Calculations on the (0001) face of hcp Rh (film thickness 11.0 Å) with DFT-PBE yield an average nearest-neighbour interatomic distance of 2.673 Å, a slab thickness d between the centres of the outermost atoms of 8.690 Å and a closest atom–atom distance of 2.667 Å.
With DFT-PBE, we obtain for the (010) face of HgPb₃SeTe₃ (Amm2, No. 38) (film thickness 18.2 Å) a surface energy γ of 0.31 J m-2.
Calculations on Ti₃WSe₅TeS₂ (P3m1, No. 156) with DFT-PBE (remark: doubtful: it includes the strain energy of another functional's geometry) yield a mixing enthalpy with respect to P3m1 WTi₃Se₅Te₃ and P3m1 WTi₃Se₅S₃ of -9.785 meV per atom.
Calculations on the (112̄0) face of PbSiGe₂ (R3m, No. 160) (film thickness 8.3 Å) with DFT-PBEsol yield an average nearest-neighbour interatomic distance of 2.489 Å, a slab thickness d between the centres of the outermost atoms of 7.570 Å and a closest atom–atom distance of 2.407 Å.